{"formula": "tetragonal Co-Ga compound Co4Ga", "sg": "I4/m", "xc": "DFT (PBEsol)", "lowest q = 0 optical phonon frequency ν_opt (minus sign if imaginary) [cm⁻¹]": 174.7}
{"formula": "LiTiRhGe", "sg": "F-43m", "xc": "hybrid DFT (HSE06)", "lowest q = 0 optical phonon frequency ν_opt (minus sign if imaginary) [cm⁻¹]": 205.2}
{"formula": "tetragonal Au3PSe4", "sg": "I-42m", "xc": "vdW-DF", "lowest q = 0 optical phonon frequency ν_opt (minus sign if imaginary) [cm⁻¹]": -28.72}
{"formula": "hexagonal chromium iron nitride (Cr2FeN)", "sg": "P63/mmc", "xc": "DFT (PBEsol)", "lowest q = 0 optical phonon frequency ν_opt (minus sign if imaginary) [cm⁻¹]": 79.28}
{"formula": "TaPt7", "sg": "I4/mmm", "xc": "GFN1-xTB (tight binding)", "lowest q = 0 optical phonon frequency ν_opt (minus sign if imaginary) [cm⁻¹]": 50.43}
{"formula": "TiCuB", "sg": "R3m", "xc": "PET-OMat-S (machine-learned potential)", "lowest q = 0 optical phonon frequency ν_opt (minus sign if imaginary) [cm⁻¹]": 97.03}
{"formula": "trigonal strontium tantalum titanium oxide (Sr3Ta2TiO9)", "sg": "P-3m1", "xc": "hybrid DFT (HSE06)", "lowest q = 0 optical phonon frequency ν_opt (minus sign if imaginary) [cm⁻¹]": 92.13}
{"formula": "monoclinic Au-In-Sn compound Au4In3Sn3", "sg": "P2/c", "xc": "PET-OMat-S (machine-learned potential)", "lowest q = 0 optical phonon frequency ν_opt (minus sign if imaginary) [cm⁻¹]": 16.83}
{"formula": "monoclinic C8H5NiS5", "sg": "P21", "case": "at 6 GPa", "xc": "MACE-MPA-0+D3(BJ) (machine-learned potential)", "remark": "doubtful: it relaxed to a cell whose proportions differ from the given one's by over 8%", "lowest q = 0 optical phonon frequency ν_opt (minus sign if imaginary) [cm⁻¹]": 41.19}
{"formula": "trigonal In3PAs2", "sg": "P-3m1", "xc": "PET-OMat-S (machine-learned potential)", "lowest q = 0 optical phonon frequency ν_opt (minus sign if imaginary) [cm⁻¹]": 17.16}
{"formula": "orthorhombic Mn-Cd-Ga compound Mn2Cd5Ga", "sg": "Pbam", "xc": "DFT (PBEsol)", "lowest q = 0 optical phonon frequency ν_opt (minus sign if imaginary) [cm⁻¹]": 35.07}
{"formula": "cubic gadolinium indium oxide (Gd3In5O12)", "sg": "Ia-3d", "xc": "PET-OMat-S (machine-learned potential)", "lowest q = 0 optical phonon frequency ν_opt (minus sign if imaginary) [cm⁻¹]": 57.51}
{"formula": "orthorhombic Ag2SiSSe2", "sg": "Cmc21", "xc": "PET-OMAD-S (machine-learned potential)", "lowest q = 0 optical phonon frequency ν_opt (minus sign if imaginary) [cm⁻¹]": 24.26}
{"formula": "hexagonal sodium gold selenide (NaAuSe)", "sg": "P63/mmc", "xc": "DFT-LDA", "lowest q = 0 optical phonon frequency ν_opt (minus sign if imaginary) [cm⁻¹]": 18.03}
{"formula": "hexagonal Ca-Mg-La compound CaMg6La", "sg": "P-6m2", "xc": "MACE-MPA-0 (machine-learned potential)", "lowest q = 0 optical phonon frequency ν_opt (minus sign if imaginary) [cm⁻¹]": 48.27}
{"formula": "monoclinic Zn2PbMgSe2S2", "sg": "Cm", "xc": "DFT (PBEsol)", "lowest q = 0 optical phonon frequency ν_opt (minus sign if imaginary) [cm⁻¹]": 29.37, "average high-frequency dielectric constant": 8.263, "directionally averaged long-wavelength refractive index": 2.874}